DFT results

spinel nickel germanate by MACE-MPA-0 (machine-learned potential) => atomic volume 10.4 Å³/atom
PdMn2Cr [Fm-3m, No. 225] by PBEsol (remark: doubtful) => formation energy from the elements 0.12 eV/atom
Sr2PdGa3 [Fmmm] by PBEsol => density of states within about 0.4 eV of the Fermi energy 0.674 states/eV per atom
NbHfCaNaO6 [F-43m, No. 216], in the NaSrHfNbO6 lattice by PBEsol => CBM effective mass 0.49 m0
NiPtCo4Fe4 [Amm2, No. 38], 15 GPa by v2-sregTM => magnetic moment per atom 1.73 μB/atom
In3CuAg12 [P4/mmm, No. 123] by LDA => density of states within about 0.4 eV of the Fermi energy 0.303 states/eV per atom
nickel titanate [R3, No. 146] by r2SCAN => formation energy from the elements -2.46 eV/atom; vs experimental value: NiTiO3 (R-3): formation enthalpy -1202.4 kJ/mol (298 K)
AuNb [P4/mmm, No. 123] by r2SCAN => calculated bandgap energy 0.00 eV
Au3Mo [Pmmn, No. 59] by OFR2 => density of states within about 0.2 eV of the Fermi energy 0.899 states/eV per atom, spin polarisation near the Fermi level 56.43 %, maximum site-projected spin moment 0.867 Bohr magnetons
MnNi6 [C2/m], on the lattice of MnFe6 by r2SCAN => calculated bandgap energy 0.00 eV
RhIrMnV [Pmmm, No. 47], +4.5% isotropic strain within the (001) plane by PBEsol+DMFT => calculated bandgap energy 0.00 eV
HgMg4Te5 [R-3m, No. 166], 4 GPa by LDA => density of states within about 0.2 eV of the Fermi energy 0.199 states/eV per atom
GaZn3Au4Ca2 [P-4m2, No. 115], -1.5% uniaxial deformation along [110] by MS-B86bl => calculated bandgap energy 0.00 eV
Mn2YP2 [I4/mmm, No. 139] by PBEsol => atomic volume 13.9 Å³/atom
La4SbP2Te [P2/m] by r2SCAN+SOC => density of states within about 0.2 eV of the Fermi energy 0.322 states/eV per atom
Ni2Sc2Ge3 [Cmcm, No. 63], -0.5% isotropic strain within the (001) plane by PBEsol => atomic volume 15.3 Å³/atom